natisite-type Na2TiGeO5, neutral point defect V_Ge, supercell of 36 atoms; r2SCAN+rVV10; net spin moment of the cell: 4 μB; largest spin moment on one atom: 0.887 μB
ZrSnS3Se in Pmn2_1, 2D sheet, 3-layer stack; HSE06+D3; mean distance to the nearest neighbour: 2.566 Å; height between the outermost atoms: 15.50 Å; mean spacing of the layers: 6.213 Å
Sr2IrZn in R3m, (11-20) slab, 19.5 Å thick film; r2SCAN+SOC; work function: 2.8 eV
Sr3Ta2TiO9 in P-3m1; HSE06; density of states within about 0.4 eV of the Fermi level: 0.200 states/eV per atom
Ti6RuCo3Cu2 in P4mm, point defect Fe_Ru, 1 of 4 replaced; r2SCAN (remark: doubtful); lattice constant a: 3.021 Å; lattice constant c: 18.19 Å; mean distance from the doped site to its 8 nearest neighbours: 2.601 Å; change in volume per atom: -0.405 %
MgAgCl3 in R-3, (11-20) slab, 13.0 Å thick film; HSEsol; electron affinity: 3.7 eV
Zr6AlO in R-3; PBEsol; density of states within about 0.4 eV of the Fermi level: 0.940 states/eV per atom
Ag2In3Bi in Fmm2, (1 1 0) slab, 7.4 Å thick film; HSE06 (remark: doubtful: it includes the strain energy of another functional's geometry); surface energy: 0.4 J/m²
Sr3Ti2AlO9 in P-3m1, neutral point defect V_Ti, 45-site supercell, all Δμ = 0 relative to the elemental phases; r2SCAN; defect formation energy: 17.2 eV
ordered In0.75Al0.25Sb in I-42m, point defect Cd_In (site 2 of 2), 1 of 12 replaced; r2SCAN+D3(BJ)-ATM; computed widest gap near the Fermi level: 0.585 eV; computed gap between filled and empty levels: 0.000 eV
MnAlF5 in Cmcm, point defect Ga_Al, 1 of 6 replaced; PBEsol; net spin moment of the cell: 30 μB; largest spin moment on one atom: 4.272 μB
Hf3RuPd2 in P4/mmm, (1 1 0) slab, 6.8 Å thick film; HSE06 (remark: doubtful: it includes the strain energy of another functional's geometry); surface energy: 1.7 J/m²
Zn2Si2P3As in C2, S substituting for As, 1 in 4; r2SCAN; lattice constant a: 11.81 Å; lattice constant b: 5.398 Å; lattice constant c: 5.447 Å; mean distance from the doped site to its 4 nearest neighbours: 2.420 Å; change in volume per atom: -0.771 %
double perovskite La2ZnIrO6, (0 1 0) slab, 5.7 Å thick film; HSE12s; computed band gap: 2.0 eV
Fe2AsPSe2 in P2_1; SOGGA11-X (remark: doubtful: it includes the strain energy of another functional's geometry); energy of mixing from FePSe and FeAsSe in the P21/c structure: 10.36 meV/atom
Pd2NiTe2 in Ibam; HSE06; computed band gap: 0.0 eV